First-principles data

formula  space group  case  theory  remark  result
reactant complex of the gas-phase abstraction Ir(Me-amd)(CO)2 + O → Ir(CH3NC(CH3)NCH2)(CO)2 + OH  -  triplet; Me-amd: N,N'-dimethylacetamidinate  PBE0-D3(BJ)//ωB97X-D3(BJ)  not checked against measurements  enthalpy minus the summed enthalpies of the isolated reactants, all at 298 K -113.5 kJ mol⁻¹
hydroxyl-terminated monoclinic HfO2(-111) with 2.3 terminal and 2.3 bridged OH per nm²  -  band of the symmetric C-H stretch of CH3 bonded to S (one mode per cell) at the reacting site after the step OH* + MeSO3H → O3SMe* + H2O, computational cell 1.3 nm² in area  DFT (PBEsol)  not checked against measurements; the product may have lower forms; rough, from few k-points  IIR per cell (in-plane, x + y) 0.6 km/mol
cleavage of SiH4* into SiH3* and H* on the (111) face of rhodium predosed with 2.5 Me-amd per square nanometre  -  1.57 nm² cell, Me-amd: N,N'-dimethylacetamidinate  RPBE//rev-vdW-DF2  it may split as it lands; the path may rise further; only an estimate, as no saddle converged  transition-state energy relative to the adsorbed reactant 0.55 eV
the aqueous cleavage of the Zr-O bond of Zr(OH)3-OZr(OH)3 (a cluster model of ZrO2) by HF2⁻  -  6 further explicit waters, etchant at 1 mol/L, a path on which the metal first binds the new group  PBE0-D3(BJ)/SMD//B3LYP-D4  this method missed its lab check; the metal has fewer neighbors than in many solids, so may react far more easily than its film; the metal may hold too few waters; ωB97M-V's barriers on metals are below measured ones; forms with a further bridge, which can be much lower, were left out  overall free-energy barrier ΔG‡ (25 °C, largest climb from the reactants or any earlier minimum) 56.3 kJ mol⁻¹; log10 of the reaction rate per bond in 1/s from the Eyring equation at 25 °C with 1 M etchant 2.9
HfN  Fm-3m  vacancy-mediated migration of cadmium, substitutional on the Hf site, paired with V_Hf  RPBE on r2SCAN geometries  not checked against measurements  vacancy–solute binding energy, positive for attraction 0.04 eV
alpha-quartz SiO2  P3221  Al on Si's site next to interstitial K, charge +1, spin 1/2, about C1 symmetry, nucleus: O with 2 Si at 1.61 to 1.63 Å, 4.84 Å from the atom with the most spin  hybrid DFT (HSE06)  HSE06, which gave the structure, may spread the hole too far  isotropic hyperfine parameter a for ¹⁷O -6.69 MHz; ¹⁷O anisotropic hfi parameter (A∥ − a)/2 -2.58 MHz; e²qQ/h for ¹⁷O -5.43 MHz; EFG asymmetry parameter η 0.24; local spin population from Voronoi analysis 0.014 electrons; s-projected spin magnetization within the atom's PAW sphere 0.001 electrons
the reaction CCHCH2CHCCHCHC* → CCHCHCHCCHCHC* + H* on Pt(111)  -  -  optB88-vdW//rev-vdW-DF2  not checked against measurements  reaction energy at infinite separation of the adsorbed species 0.25 eV
near-interface V_O in a HfO2/SiO2/Si(001) heterostructure  -  in amorphous HfO2, 3.6 Å away from interface 3, which is the second interface between SiO2 and HfO2, with 3 bonds to Hf  DFT (r2SCAN)  one site in one model; a metastable level in HSE06; the same calculation in HSE06 missed its lab check  +1/0 CTL with respect to the VBM of Si 0.33 eV
SiF2I2 adsorbed on the (010) surface of NiSi with mixed Ni/Si termination (lattice parameters b < a < c)  -  -  r2SCAN+rVV10//rev-vdW-DF2  the same calculation in rev-vdW-DF2 missed its lab check  surface binding energy of the adsorbate, Eb (negative if bound) -0.67 eV; E_f (vs. HF(g), SiH4(g), HI(g), H2(g)) -4.66 eV
Mo3Si  Pm-3n  vacancy-mediated migration of nickel, substitutional on the Mo site, paired with a Mo vacancy, chemical potentials limited by the elemental phases or spontaneous vacancy formation, competing compounds neglected  PBEsol on r2SCAN geometries  the same calculation in r2SCAN missed its lab check; an upper bound; diffusion in real samples may be far faster  Mo-rich activation energy for diffusion via equilibrium vacancies 4.01 eV; Si-rich activation energy for diffusion via equilibrium vacancies 3.51 eV
Si  -  gold–boron defect pair (Au_Si–B_Si), spin magnetic moments of 2 and 3 μB in charge states 0 and -1, respectively  hybrid DFT (HSE06)  the spin is unsure; the pair isn't bound at some charges; from an extrapolated curve; such barriers missed their lab check, and real ones can be far lower  Eb,p (classical, CC diagram, q = -1 before capture) 0.67 eV
added oxygen atom in amorphous W50Si20N30  -  averaged over cells  DFT (r2SCAN)  not checked against measurements; an unconverged hop may be higher; a learned potential made the glass  zero-point correction to the activation energy of permeation (from triplet O2 gas) 0.03 eV; ΔE_ZPE for the activation energy of diffusion -0.02 eV
vapor-phase abstraction reaction of Ta(CH3O)5 with fluorine atoms producing Ta(CH3O)4(HCHO) and HF  -  -  transition-state theory with Eckart tunneling on PBE0-D3(BJ)//ωB97X-D3(BJ)  not checked against measurements; in ωB97M-V at 300 °C it's limited by collisions, so only an upper bound; overstated, as the saddle lies below the reactants  log10 of the high-pressure-limit rate constant (cm³ molecule⁻¹ s⁻¹) at 100 °C -9.3; log10 of the high-pressure-limit rate constant (cm³ molecule⁻¹ s⁻¹) at 200 °C -9.2; log10 of the high-pressure-limit rate constant (cm³ molecule⁻¹ s⁻¹) at 300 °C -9.2; log10 of the high-pressure-limit rate constant (cm³ molecule⁻¹ s⁻¹) at 400 °C -9.2
single Ti atom adsorbed on Au(111) at a biaxial strain of −1.5%  -  -  transition-state theory on r2SCAN+rVV10  not checked against measurements; the adatom is metastable, as it's lower once it enters or rearranges the surface; only a scale, as the barrier is under 3 kT  site-to-site jump frequency per path along the easiest direction at 25 °C 1.1e+12 s⁻¹; site-to-site jump frequency per path along the easiest direction at 100 °C 1.3e+12 s⁻¹; site-to-site jump frequency per path along the easiest direction at 250 °C 1.6e+12 s⁻¹; site-to-site jump frequency per path along the easiest direction at 400 °C 1.8e+12 s⁻¹
Ge(111) with a monolayer of H (one on each outermost Ge atom)  -  etch step (*Ge)GeH2Cl → *GeCl + GeH2(g) (GeH2 leaving), simulation box with 1.25 nm² in-plane area  r2SCAN+rVV10  the saddle covers only part of the step  Ge-Cl distance at the transition state (a bond that the reaction forms) 2.40 Å; scissile Ge–Cl bond length in the transition structure 2.45 Å; scissile Ge–Ge bond length in the transition-state geometry 2.90 Å
clean AlSb(110) surface  -  reaction Al(CH3)3(g) → Al(CH3)2* + CH3* (dissociative adsorption; Al(CH3)2 goes to the Sb atom and CH3 to the Al atom) at two bonded surface atoms (bare Al and bare Sb), slab model with a 1.61 nm² lateral cell  transition-state theory on rev-vdW-DF2//r2SCAN+rVV10  r2SCAN+rVV10 missed its lab check on barriers  log10 r (r in s⁻¹ per free site), from the gas phase at 1 Torr and 700 °C 4.2
reactant complex (RC) of the protolysis Al(NH2)2Cl(g) + NH3(g) → Al(NH2)3(g) + HCl(g)  -  2S+1 = 1  ωB97X-D3(BJ)  -  H–Cl distance (bond formed in the reaction) 3.14 Å; Mayer bond order (MBO) of the H–Cl bond created during the reaction 0.00
unfunctionalized RuAl(110)  -  ordered monolayer of the amine C6H7N (R-NH2 → RNH2*, R = phenyl), surface density 3.99 molecules per nm², 2 in each cell  optB88-vdW on rev-vdW-DF2 geometries  this kind of calculation missed its lab check; r2SCAN+rVV10's magnetism here may be an artefact; such changes were mostly too negative; noisy by about 0.05 eV  work-function modification Δϕ due to the coating -1.90 eV
wurtzite Al0.67Sc0.33N with Ti on 8.33% of the cation sites and C on 8.33% of the anion sites  -  stress-free, one quasi-random Al28Sc16Ti4C4N44 cell, lowest unconstrained path found for polarization reversal in 48 formula units  HSE06 on r2SCAN+rVV10 geometries  -  calculated energy gap (at the transition state) 1.81 eV
amorphous 1:2:1 indium-gallium-zinc oxide  -  In atom (with a share of the trapped electrons; neighbours O at 2.06, 2.15, 2.33 and 2.64 Å; nearest metal Zn at 2.53 Å; 3.44 Å from the defect) at interstitial H (charge -1; as a hydroxyl; nearest metals Zn at 2.3 Å, Zn at 2.4 Å, Ga at 2.6 Å, Zn at 2.8 Å and Ga at 3.1 Å)  DFT (r2SCAN)  not checked against measurements; a learned potential made the glass; metals trap two of the electrons, and in HSE06 such forms are almost never as stable as charge +1; without the cell's charged background, about 0.2 eV higher per unit of positive charge; with the core hole its sign may differ  In 1s BE shift (initial state only) vs. mean In BE of the defect-free film 0.13 eV; In 1s BE shift (initial state only, same atom, defective minus pristine) -0.09 eV
homogeneous gas-phase protolytic reaction between SiH2I2 and PH3 producing PH2SiH2I and HI  -  -  CCSD(T)//ωB97X-D3(BJ)  the same calculation in ωB97M-V missed its lab check on activation energies; its basis overbinds saddles with such heavy atoms, so the barrier is probably too low  Δ‡H at 298 K (singlet PES, referenced to separated reactants) 112.5 kJ mol⁻¹
amorphous oxide of In and Zn in the atomic ratio 5:1  -  O atom (neighbours In at 2.10 Å (which has 5 O), In at 2.16 Å (6 O), In at 2.23 Å (6 O), In at 2.38 Å (6 O)), sample from quench run 7, no defects, structurally rearranged to lower energy, line broadening of 1 eV, absolute energy scale set by the measured peak of ZnO  r2SCAN with a full core hole  not checked against measurements; a learned potential made the glass  O K-edge XAS peak cross-section (1st of 3 peaks) 0.96 Mb; O K-edge XANES peak height (absolute cross section, 2nd of 3 peaks) 0.90 Mb; oxygen K-edge X-ray absorption cross section at peak 3 of 3 0.54 Mb
amorphous In-Ga oxide (In:Ga = 1:1)  -  Ga atom (bonded to 4 O; to 5 O without the defect; 2.18 Å from the defect) at an O vacancy (charge +2; the missing O was bonded to 3 Ga; nearest metals Ga at 2.2 Å, Ga at 2.2 Å, Ga at 2.8 Å, Ga at 2.9 Å and Ga at 3.5 Å)  LAK on r2SCAN geometries  such values missed their lab check; a learned potential made the glass  ⁷¹Ga C_Q 17.0 MHz
Sn-doped layered hexagonal ZnO with charge-compensating cation vacancies (Sn on 4.17%, vacancies on 4.17% of cation sites), layers held flat  -  unstressed, disorder represented by a single Zn44Sn2O48 quasirandom cell  r2SCAN+rVV10  -  volume per cation site 22.63 Å^3; ratio of lattice constants c/a 1.309
amorphous oxide of In and Ga in the atomic ratio 2:1  -  O atom (bonded to 1 In and 2 Ga; 2.86 Å from the defect) at an O vacancy holding one H (charge +1; as H on metal; the missing O was bonded to 2 In and 1 Ga; nearest metals Ga at 1.9 Å, In at 2.1 Å, In at 2.7 Å, In at 3.3 Å and In at 3.5 Å)  HSE06 on r2SCAN geometries  such values missed their lab check; a learned potential made the glass  NQCC C_Q for ¹⁷O 5.28 MHz
a (001) superlattice of rock-salt MgO and ZnO  -  2 and 1 cation planes in turn, stress-free, space group I4/mmm, pseudocubic axes a ≤ b  PBEsol on r2SCAN+rVV10 geometries  not checked against measurements  ⟨Z*aa⟩ of O -2.11 e; average Born dynamical charge of O along b -2.11 e; mean Z*cc(O) -2.10 e
β-Si3N4  P63/m  silicon-site rhodium (Rh_Si), defects of charge +1 at 1×10²⁰ cm⁻³, no scattering by free electrons or holes, mean over crystal directions  r2SCAN + T-matrix and Boltzmann transport  this method missed its lab check on dopants that give free carriers; the defect's scattering is probably a little low; may not be converged in the phonon mesh; this method makes the pure crystal's conductivity far too high; a defect's relative effect may be much too large  relative lowering of the 300 K lattice thermal conductivity 69 %
GaN  -  boron–phosphorus defect pair (B_Ga–P_N), charge +1, spin 1/2, about Cs symmetry, nucleus: Ga with 3 N at 1.92 to 1.93 Å and 1 P at 2.25 Å, 2.25 Å from the atom with the most spin, mean of 2 alike  PBEsol on HSE06 geometries  this charge is never the stable one  ⁶⁹Ga quadrupolar coupling constant CQ 6.98 MHz; local spin population from Voronoi analysis 0.010 electrons
Mg3CdTe4  P-43m  tellurium-site phosphorus (P_Te), atomically ordered alloy  hybrid DFT (HSE06)  spin-orbit coupling matters here, and is left out; the host's gap may be too narrow; not checked against measurements  (+1/−1) transition level above the valence band 0.54 eV; (+1/−1) transition level below the conduction band 2.22 eV
GaAl3P4  P-43m  phosphorus-site nitrogen (N_P), atomically ordered alloy  DD-RSH-CAM  -  only stable charge state q 0.00 e
an O vacancy with added N near the interface of amorphous HfO2 on amorphous SiO2 (model 2)  -  1.0 Å into the amorphous HfO2 from interface 1  HISS  one site in one model; a metastable level in HSE06; the same calculation in HSE06 missed its lab check  thermodynamic charge-state transition energy (+2/+1) measured from the valence band top of amorphous HfO2 3.03 eV; thermodynamic charge-state transition energy (+1/0) measured from the valence band top of amorphous HfO2 1.83 eV
the gas-phase protolysis SiH(N(CH3)2)(OCH3)2 + CH3OH → Si(N(CH3)2)(OCH3)3 + H2  -  -  ωB97X-D3(BJ)  -  r_Si–O (new bond in product 1) 1.63 Å; Si-O Mayer BO (bond formed, product 1) 1.21; Hirshfeld partial charge on the Si atom of the first product 0.53 e; length of the hydrogen–hydrogen bond formed in the second reaction product 0.76 Å; Mayer bond order of the newly formed hydrogen–hydrogen bond in the second product 1.00